First-principles data

## MgZnC in F-43m, No. 216, superlattice period 1 + 1
GW (G₀W₀@HSE06) results
computed band gap: 1.35 eV